First-principles data

formula	symmetry	system	functional	remark	formation energy [eV per atom]
PbPdSe	Pca2$_1$	-	WC	doubtful: it includes the strain energy of another functional's geometry	-0.36
CHfNZr	P-6m2	superlattice with 2/2 periodicity	r2SCAN meta-GGA	-	-1.55